DFT results

- NiAgCo₂ (P4mm, No. 99): SevenNet-0 (machine-learned potential) formation energy 0.19 eV/atom
- SrZrPt₄ (F4̄3m, No. 216), under biaxial strain of -0.75% in the (110) plane: PET-MAD-S 1.6 (machine-learned potential) volume 18.5 Å³/atom
- Ga₂SeS, isolated sheet: GGA-PBEsol lowest optical phonon at the zone centre (negative if imaginary) 102.6 cm⁻¹
- rhombohedral BaTiO₃, under biaxial strain of +1.5% in the (0001) plane: GW (G0W0@PBE) calculated band gap 4.41 eV [measured: unstrained BaTiO3 (perovskite, P4mm): band gap 3.3 eV (approximate)]
- Mo₃CrN₄ (C2/m, No. 12), at p = 5 GPa: HSEsol calculated band gap 0.00 eV
- Al₃In (I4/mmm, No. 139), under biaxial strain of +1% in the (001) plane: GGA-PBEsol density of states within about 0.2 eV of the Fermi level 0.438 states/eV per atom, mean Fermi velocity 13.59 10⁵ m/s
- FeCoB₂ (Pmc2₁, No. 26), under biaxial strain of -1.2% in the (001) plane: GGA-PBEsol longest distance from Fe to its first shell of neighbours 2.122 Å, strain normal to the (001) plane 1.472 %
- Al₂GeO₅ (Pnma, No. 62): rigid-ion Morse (force field) shear modulus (Hill average) 77.50 GPa, Young's modulus (Hill average) 200.7 GPa, Poisson's ratio (Hill average) 0.295, longitudinal speed of sound in a polycrystal 8.126 km/s, transverse speed of sound in a polycrystal 4.384 km/s, elastic Debye temperature 662.5 K